In1 La1 Ni2 (Pmma) | BEEF-vdW | electronic DOS in a window of about ±0.4 eV centered on the Fermi energy: 0.672 states/eV per atom
L12 triiron aluminide (Pm-3m) | WC | electronic DOS in a window of about ±0.4 eV centered on the Fermi energy: 0.724 states/eV per atom | electron spin polarization in an energy window around E_F: -24.44 % | maximum local spin moment: 2.335 μB; vs measured: Fe3Al (D03, Fm-3m): ordered moment 1.46 μB (for Fe, 298 K, A site, neutron diffraction)
Ag8 Y3 (C2/m), (110) slab, 7.6 Å film | r²SCAN (remark: doubtful: the cells may differ in a second way, such as a distortion that only some of them made, so their differences needn't come from the stated change) | surface energy: 0.9 J/m²
Sc4FeCo3 (I4/mmm), (100) surface, 8.7 Å film | HISS | calculated electronic band gap: 0.0 eV
Ir1 Rh1 W2, thin (110)-oriented layer, about 8 Å thick, with Cu for the outermost Rh | HSEsol | calculated electronic band gap: 0.0 eV
Al11 N12 Na1 (R3), far pair | optB88-vdW (remark: doubtful: the cell, or its vacuum, may be too small for this result) | total magnetic moment per cell: 0.003 μB
Ta3As (P1) | r²SCAN | electronic DOS in a window of about ±0.4 eV centered on the Fermi energy: 0.541 states/eV per atom
SiSe2 (silicon(IV) selenide) (P-4m2), 2D sheet, 2 layers | rSCAN | electron affinity: 3.7 eV
Fe4 Mn8 Y1 (I4/mmm), neutral Fe on the Mn site (Fe_Mn) (14-fold site), 26-atom cell | r²SCAN | mean radial displacement of the defect's first coordination shell (positive outward): -0.082 Å | maximum atomic displacement in the host lattice: 0.082 Å
fergusonite lutetium orthoniobate, In substitutional on Nb (In_Nb), 1 in 4 | r2SCAN-L (remark: doubtful: it includes the strain energy of another functional's geometry) | substitution energy E_sub: 8.3 eV
MgZnS2 (P-4m2), In substituting for Mg, 1 in 8 | r2SCAN+D3(BJ)-ATM | total magnetic moment per cell: 0.926 μB | maximum local spin moment: 0.235 μB
Al10 Ga13 N25 Pb2 (P1), far pair | DFT-LDA | calculated largest eigenvalue gap in the neighborhood of the Fermi level: 1.582 eV | calculated energy separation between the highest filled and lowest empty states: 0.416 eV
NiAgCu4Al2 (R3m), (11-20) surface, 6.2 Å film | r²SCAN | average nearest-neighbor distance ⟨d_NN⟩: 2.472 Å | geometric slab thickness excluding atomic radii: 4.647 Å | min. internuclear distance: 2.418 Å
Al2 Cu9 In1 (Immm) | GGA-PBEsol | density ρ: 8.174 g/cm^3 | average nearest-neighbor distance ⟨d_NN⟩: 2.483 Å | unit cell dimension a: 4.096 Å | length of lattice vector b: 5.975 Å | c-axis length: 12.30 Å | Al–neighbour distance averaged over the 8 closest atoms: 2.490 Å
ordered LiGaSTe0.75Se0.25 (P1) | GGA-PBEsol | atomic volume: 23 Å³ per atom
Cs3PoSe (P-6), neutral Po vacancy (site 2 of 2), 30-atom cell | r2SCANh (remark: doubtful: the run may have ended in a false, metastable or unconverged electronic or spin state) | calculated largest eigenvalue gap in the neighborhood of the Fermi level: 0.733 eV | total magnetic moment per cell: 2 μB | maximum local spin moment: 0.099 μB
Al2 Co1 Hf1 (P4/mmm), neutral B in an interstitial position (B_i), 32-atom cell | HSE | electronic DOS in a window of about ±0.4 eV centered on the Fermi energy: 0.347 states/eV per atom | maximum local spin moment: 1.252 μB
AgAl7 (R-3m), neutral Al vacancy (site 2 of 4), 32-atom cell | mBEEF | electronic DOS in a window of about ±0.4 eV centered on the Fermi energy: 0.365 states/eV per atom
BaCaCdAsBi (Cmc21) | GLLB-SC | calculated electronic band gap: 0.8 eV
Cu1 La4 O7 (C2/m), Hf substitutional on La (Hf_La) (8-fold site), 25% Hf | r²SCAN | electronic DOS in a window of about ±0.4 eV centered on the Fermi energy: 0.000 states/eV per atom
HfTaSe2Te2 (P2/m), sheet, 1 layer | DFT-LDA | work function φ: 4.8 eV
LaCuIrGe2 (I-4m2), (100) surface, 6.3 Å film | HSE (remark: doubtful: it includes the strain energy of another functional's geometry) | surface energy: 1.2 J/m²
Ge1 Mn3 (P63/mmc), (0001) slab, 6.2 Å film | r²SCAN (remark: doubtful: it includes the strain energy of another functional's geometry) | surface energy: 1.7 J/m²
Be6 Ni1 Zn1 (R-3m), (11-20) slab, 9.2 Å film | HSE | electronic DOS in a window of about ±0.2 eV centered on the Fermi energy: 0.223 states/eV per atom
NiAuAgIn2 (P3m1) | GGA-PBEsol | atomic volume: 19 Å³ per atom
ordered Mg0.125Cd0.125Zn0.75S (P-42m), neutral Zn on the S site (Zn_S) (next to 1 Mg and 3 Zn), 32-atom cell, from the pure elements | GGA-PBEsol | E_f: 4.8 eV
As1 Ga5 N1 Sb3 (Cm) | AM05 (remark: doubtful: it includes the strain energy of another functional's geometry) | ΔH_f: -0.1 eV atom⁻¹
CrO2F2 (chromium difluoride dioxide) (P21/c), S substitutional on O (S_O) (site 1 of 2), 1 in 16 | r2SCAN+rVV10 (remark: doubtful: a label or description may not fit the structure that was computed) | calculated largest eigenvalue gap in the neighborhood of the Fermi level: 1.565 eV | calculated energy separation between the highest filled and lowest empty states: 1.565 eV
Cd4 Mg2 Se7 Zn1 (R3m), neutral vacant Cd site (Va_Cd) (site 3 of 4), 42-atom cell | HSE (remark: doubtful: the moment doesn't fit the electron count, so bands are partly filled on this k-mesh) | calculated largest eigenvalue gap in the neighborhood of the Fermi level: 1.382 eV | calculated energy separation between the highest filled and lowest empty states: 0.000 eV | total magnetic moment per cell: 1 μB | maximum local spin moment: 0.450 μB
PtCl2Br2 (P-1), Te substituting for Br, 1 in 14 | r2SCAN+D3(BJ) | total magnetic moment per cell: 0.999 μB | maximum local spin moment: 0.504 μB
Au3 O6 Sc1 (P-1), Pb substitutional on Au (Pb_Au) (site 2 of 3), 16.7% Pb | HSE | calculated largest eigenvalue gap in the neighborhood of the Fermi level: 0.966 eV | calculated energy separation between the highest filled and lowest empty states: 0.000 eV
Y3MnAl3SiGe (P-6) | r²SCAN (remark: doubtful) | atomic volume: 20 Å³ per atom